First-principles data

At the DFT (r2SCAN) level, tetragonal Nb5Pd4As4 in I4/m shows an average DOS within approximately ±0.4 eV of the Fermi level of 0.459 states/eV per atom.
According to DFT (r2SCAN), the (010) surface of Ru3Co2Ni2 in Cm (3.9 Å film) has a total magnetic moment per atom of 1.12 Bohr magnetons per atom.
At the HSE12s level, TiFe2Al5 in I4/mmm shows a calculated band gap Eg of 0.00 eV.
According to DFT-PBEsol, the (010) surface of HfCoAs in Pnma (9.4 Å film) has an average DOS within approximately ±0.2 eV of the Fermi level of 0.702 states/eV per atom.
At the EAM (force field) level, cubic Ti5Cu3 in Im-3m shows a VRH Poisson's ratio of 0.376, a longitudinal acoustic velocity (polycrystalline average) of 5.030 km s⁻¹, a shear sound speed (polycrystalline) of 2.240 km s⁻¹ and an elastic-constant Debye temperature TD of 301.2 K.
At the HISS level, P substituting for S in KAuCdS2 in P2/c (1 in 12) (remark: doubtful) shows a calculated largest gap near EF of 1.672 eV.
According to BEEF-vdW, the point defect Pt_Ir in cubic TiIrCoAl in F-43m (1/8 substitution) (remark: doubtful: the average over energy may be far from the value at the Fermi level itself, and can even change the other way) has a DOS spin polarization near EF of 50.44 %.
At the MACE-MPA-0 (machine-learned potential) level, orthorhombic FePd6Cu2 in Fmmm shows a mean atomic volume of 14.4 Å³ per atom.
According to DD-PBE0, Nb substituting for Bi in rhombohedral BiAlO3 in R3c (1 in 8) has a calculated largest gap near EF of 2.427 eV, a calculated HOMO-LUMO energy gap ΔEHL of 1.635 eV, a total spin magnetic moment of the cell of 2 μ_B and a highest spin moment of any atom of 1.493 μ_B.
According to SCAN+rVV10, monoclinic Cs2Fe2I5Br in Cm has a hole effective mass (harmonic mean over directions) of 1.559 m_0 and a highest spin moment of any atom of 3.435 μ_B.
According to r²SCAN+SOC, the point defect v_Ga× (5-fold site) in tetragonal Ba2Zn4Ga3Si in P-4m2 (30-site supercell, all Δμ = 0 relative to the elemental phases) (remark: doubtful: it includes the strain energy of another functional's geometry) has a defect formation enthalpy ΔHf of 1.45 eV.
According to PET-MAD-S 1.6 (machine-learned potential), TiNb2Mo3 in Amm2 has a Hill shear modulus of 51.97 GPa, a VRH-averaged elastic modulus E of 140.0 GPa, a VRH Poisson's ratio of 0.347, a longitudinal acoustic velocity (polycrystalline average) of 5.057 km s⁻¹, a shear sound speed (polycrystalline) of 2.446 km s⁻¹ and an elastic-constant Debye temperature TD of 320.7 K.
According to HSE06+D3(BJ), orthorhombic InAlO3 in Cmc2_1 has a calculated band gap Eg of 4.07 eV.
According to DFT (LDA), rock salt scandium arsenide(001) in Fm-3m (t_film = 16.2 Å) (remark: doubtful: it includes the strain energy of another functional's geometry) has a surface energy of 0.91 J m⁻².
According to PET-OMat-S (machine-learned potential), the (110) surface of Hf3TaMn4 in P4/mmm (10.9 Å film) has a surface energy of 1.96 J m⁻².
According to DFT (LDA), the point defect S_Ni× in gersdorffite-P213 (nickel arsenic sulfide) (24-site supercell) has an average DOS within approximately ±0.4 eV of the Fermi level of 0.479 states/eV per atom.
According to r²SCAN+SOC, the (11-20) surface of IrZnIn2 in P63/mmc (11.1 Å film) has an average DOS within approximately ±0.2 eV of the Fermi level of 0.351 states/eV per atom.
At the HISS level, the point defect v_Y× in tetragonal Y2Pd4GaSn3 in P-4m2 (30-site supercell) shows an average DOS within approximately ±0.4 eV of the Fermi level of 0.391 states/eV per atom.
According to DFT (r2SCAN), the point defect Mo_As in cubic Cu3AsS4 in P-43m (1/4 substitution) has an average DOS within approximately ±0.4 eV of the Fermi level of 0.292 states/eV per atom.
According to mBEEF, hexagonal SrLaIn(11-20) in P6_3/mmc (t_film = 11.2 Å) (remark: doubtful: it includes the strain energy of another functional's geometry) has a surface energy of 0.76 J m⁻².
At the DFT (r2SCAN) level, monoclinic InGa4AlSb6 in P2 shows a unit-cell parameter a of 6.204 angstrom, a unit-cell edge length b of 6.207 angstrom and a c-axis lattice parameter of 9.825 angstrom.
According to hybrid DFT (HSE06), a film with its surfaces parallel to the (110) planes of Cs2In2As2S (film thickness ~12 Å, plane indexed on the ordered lattice, K replacing the outermost Cs atoms) has a calculated minimum vertical band gap of 1.808 eV.
According to sX-LDA, a 2D sheet of rhombohedral PbZnTe2 in R3m (1 ML) has a calculated band gap Eg of 1.61 eV.
At the HSEsol level, a film with its surfaces parallel to the (001) planes of PtCu4 (thickness ≈ 7 Å) shows an average DOS within approximately ±0.2 eV of the Fermi level of 0.224 states/eV per atom.
At the HSE03 level, monoclinic YScN2(010) in C2/m (t_film = 14.9 Å) shows an electron affinity of 2.50 eV.
At the DFT-PBEsol level, orthorhombic Mg3PdCu(100) in Cmcm (t_film = 4.5 Å) (remark: doubtful) shows an average DOS within approximately ±0.2 eV of the Fermi level of 0.509 states/eV per atom.
At the DFT (r2SCAN) level, Ba2FeSe in P21/m shows a mean atomic volume of 36.4 Å³ per atom.
According to BLYP, Ca2NiSn2 in C2/m has an average DOS within approximately ±0.4 eV of the Fermi level of 0.553 states/eV per atom.
At the PBEsol+SOC level, tetragonal ScHfCo2(110) in P4/mmm (t_film = 4.4 Å) shows an electron work function of 3.68 eV.
According to PBEsol+DMFT, Y3MnAl3Ge2 in P-62m has a maximum PM-phase persistent d-shell moment of 2.166 μ_B and a maximum short-time (τ = 0) d-shell moment of 2.699 μ_B.
According to SevenNet-l3i5 (machine-learned potential), LaSc2Al2 in P4/mbm has a C44 of 25.84 GPa, a VRH Poisson's ratio of 0.311, a longitudinal acoustic velocity (polycrystalline average) of 4.873 km s⁻¹, a shear sound speed (polycrystalline) of 2.552 km s⁻¹ and an elastic-constant Debye temperature TD of 297.2 K.
At the HSE03 level, cubic Nb3Rh in Pm-3n shows an average DOS within approximately ±0.4 eV of the Fermi level of 0.634 states/eV per atom.